First-principles data

crystal & symmetry & case & method & remark & result \\
\hline
Ca2SrUO6 & R-3 & - & GGA-PBEsol & doubtful & hole effective mass (harmonic mean over directions) 2.175 m_e \\
PtZr3S6Se2 & R-3m & - & LAK & doubtful: it includes the strain energy of another functional's geometry & heat of formation -1.32 eV/atom \\
ZrWCoSi2 & I-4m2 & +3% biaxial strain in the (001) plane, other dimensions held & GGA-PBEsol & - & net magnetic moment μ 0.22 μB/atom \\
AuBiTe & C2/c & - & r²SCAN & doubtful: the gap is so narrow that the bands may be inverted & electron effective mass 0.22 m_e \\
Au3AsS4 & I-42m & - & LAK & doubtful: it includes the strain energy of another functional's geometry & heat of formation 0.04 eV/atom \\
C12H16CdN2S8 & C2/m & - & HSE06+D3(BJ) & - & calculated bandgap energy 2.41 eV \\
TiMoTaO6 & P-31c & +3% strain along [11-20], no Poisson relaxation & GGA-PBEsol & - & calculated bandgap energy 0.00 eV \\
NiCo2 & Fd-3m & - & GGA-PBEsol & - & wavenumber of the lowest-lying optical phonon at the Brillouin zone centre (negative if imaginary) 41.33 cm⁻¹ \\